monoclinic AlSbSe4 (space group C2/m), neutral aluminum vacancy (VAl), 36-atom host supercell, chemical potentials taken from the elemental phases
functional: rVV10
remark: doubtful: it relaxed to a cell whose proportions differ from the given one's by over 8%
formation energy: 2.8 eV

tetragonal ScNiCu (space group I4mm), (110) face, 4.5 Å thick layer
functional: r2SCAN
remark: doubtful
density of electronic states g(E) within roughly 0.2 eV on either side of the Fermi level: 0.513 states/eV per atom